(010)-oriented Pd$_{4}$Te surface (space group Fdd2), film 13.2 angstroms in thickness | PET-OMat-S (machine-learned potential) | surface energy per unit area 0.62 J/m²
LaCoGe3 (space group I4mm), (100) surface, 8.6 Å film | MACE-MPA-0 (machine-learned potential) | surface energy per unit area 1.01 J/m²
(001)-oriented LaIrO$_{4}$ surface (space group P2$_{1}$/c), film 7.4 angstroms in thickness | GGA-PBEsol | surface energy per unit area 0.99 J/m²
(100)-oriented CrAl surface (space group P4/nmm), film 11.9 angstroms in thickness | PET-OMat-S (machine-learned potential) | surface energy per unit area 2.37 J/m²
(10$\bar{1}$1)-oriented hcp tin surface, film 10.2 angstroms in thickness | MS-PBEl (remark: doubtful: it includes the strain energy of another functional's geometry) | surface energy per unit area 0.37 J/m²; vs measured: Sn (I41/amd): mean surface energy = 0.68 J/m² (at the melting point)
(100)-oriented Fe$_{2}$Co$_{2}$Ni surface (space group I4mm), film 3.7 angstroms in thickness | r²SCAN | surface energy per unit area 2.46 J/m²
(010)-oriented Ca$_{2}$MgPAs surface (space group Cmc2$_{1}$), film 7.9 angstroms in thickness | r2SCAN+rVV10 | surface energy per unit area 1.06 J/m²
(11$\bar{2}$0)-oriented lithium niobite surface (space group R3m), film 5.8 angstroms in thickness | HISS+SOC (remark: doubtful: it includes the strain energy of another functional's geometry) | surface energy per unit area 2.43 J/m²
(010)-oriented lead(IV) sulfide surface (space group Pnnm), film 10.5 angstroms in thickness | WC (remark: doubtful: it includes the strain energy of another functional's geometry) | surface energy per unit area 0.18 J/m²
(0001)-oriented AuCu$_{2}$Sn$_{4}$ surface (space group R$\bar{3}$m), film 8.9 angstroms in thickness | PET-OMat-S (machine-learned potential) | surface energy per unit area 0.57 J/m²
Ti3Pt2NiSi3 (space group P3m1), (11-20) surface, 4.1 Å film | PET-OMat-S (machine-learned potential) | surface energy per unit area 1.94 J/m²
(100)-oriented LaRhNiSnSb surface (space group P4/nmm), film 6.6 angstroms in thickness | r²SCAN | surface energy per unit area 1.17 J/m²
(11$\bar{2}$0)-oriented YCuP surface (space group P$\bar{6}$m2), film 7.8 angstroms in thickness | LDA (remark: doubtful: it includes the strain energy of another functional's geometry) | surface energy per unit area 1.80 J/m²
Au6Zn8Ga (space group R-3), (10-11) surface, 11.9 Å film | GGA-PBEsol (remark: doubtful: the cells may differ in a second way, such as a distortion that only some of them made, so their differences needn't come from the stated change) | surface energy per unit area 0.99 J/m²
(100)-oriented Sc$_{5}$SiTe$_{4}$ surface (space group I4/m), film 9.1 angstroms in thickness | GGA-PBEsol | surface energy per unit area 0.90 J/m²
(010)-oriented Ag$_{2}$SnSSe$_{2}$ surface (space group Cmc2$_{1}$), film 7.2 angstroms in thickness | rMS-RPBEl (remark: doubtful: it includes the strain energy of another functional's geometry) | surface energy per unit area 0.02 J/m²